Calculated properties

Task: estimate the SevenNet-0 (machine-learned potential) result for tetragonal SnRbCsBr₄Cl₂ (space group I-4m2).
Answer: V/N 36.6 A^3/atom